First-principles data

[HSE06@PBE] GaInSSe (P3m1), atomically thin sheet, layer count 4 (remark: doubtful): ionization energy = 6.47 eV
[HSE06@PBE] HfGeO4 (hafnium germanate) (I41/a), (0 0 1) surface plane, 10.6-Å-thick slab: ionization energy = 8.85 eV
[DFT-PBEsol] InZnScO4(11-20) surface (R3m), 5.1-Å-thick slab: ionization energy = 5.41 eV
[DFT-PBEsol] Sn2SSe(1 0 0) surface (Pmn21), 8.2-Å-thick slab: ionization energy = 5.09 eV
[DFT-PBEsol] GaBNSb(11-20) surface (R3m), 3.5-Å-thick slab: ionization energy = 4.90 eV
[DFT-PBEsol] LaCN2Cl(0 1 0) surface (P21/m), 8.0-Å-thick slab: ionization energy = 5.60 eV
[DFT-PBE] CdAsO3, sheet: ionization energy = 7.28 eV
[HSE03] Ga3AsN2(1 1 0) surface (Cmc21), 10.3-Å-thick slab: ionization energy = 5.77 eV
[PBE+D3] MgHg2Te3 (I-4m2), (100) surface, 6.9 Å film: ionization energy = 5.08 eV
[PBE0@PBE] alpha-quartz GeO2 (P3221), (0001) surface, 9.5 Å film: ionization energy = 9.96 eV
[DFT-PBE] tetragonal hafnium(IV) oxide(1 0 0) surface, 8.9-Å-thick slab: ionization energy = 5.03 eV
[LAK] Pb3Se2Te(1 0 0) surface (Immm), 8.9-Å-thick slab: ionization energy = 4.67 eV
[DFT-PBE] gamma-aluminum trihydride(1 0 0) surface, 8.1-Å-thick slab: ionization energy = 5.51 eV
[PW91] 2H-silver aluminium oxide(11-20) surface, 7.2-Å-thick slab: ionization energy = 5.24 eV
[HSE06@PBE] PbSnO2 (P21/m), sheet, 1 layer: ionization energy = 5.33 eV
[rev-vdW-DF2] GeSb2Se4, atomically thin sheet (remark: doubtful): ionization energy = 5.01 eV
[DFT-PBEsol] HfZrO4 (Pmmn), (010) surface, 8.9 Å film: ionization energy = 5.13 eV
[DFT-r2SCAN] AlSc4N5(0 1 0) surface (Immm), 6.6-Å-thick slab: ionization energy = 3.81 eV
[DFT-PBE] antifluorite sodium monosulfide(1 1 1) surface (Fm-3m), 11.3-Å-thick slab: ionization energy = 4.01 eV
[PW91] theta-aluminum(III) oxide(0 0 1) surface (C2/m), 22.0-Å-thick slab: ionization energy = 6.62 eV
[HSE06@PBE] c-boron nitride(1 1 0) surface, 5.1-Å-thick slab: ionization energy = 7.41 eV
[PBE+rVV10L] CoSbO4 (Imma), (110) surface, 6.3 Å film: ionization energy = 5.75 eV
[DFT-PBE] Ga3In2As5(11-20) surface (R3m), 6.2-Å-thick slab: ionization energy = 4.96 eV
[vdW-DF2] GaAl5Sb6(0 1 0) surface (Cm), 6.6-Å-thick slab: ionization energy = 4.84 eV